First-principles data

EuAl2S4 (Cccm) by r2SCAN -> Eu RMS displacement per axis at 0 K 0.041 Å, Al RMS displacement per axis at 0 K 0.052 Å, S RMS displacement per axis at 0 K 0.053 Å